Computed values

Pm-3n Mo3Ga(100) on P42/mmc PtS(101)
functional: r2SCAN+rVV10 with HSE06 band edges
remark: this method failed a lab check: a barrier's change between two metals on one substrate
electron barrier: 0.68 eV
hole barrier: 0.89 eV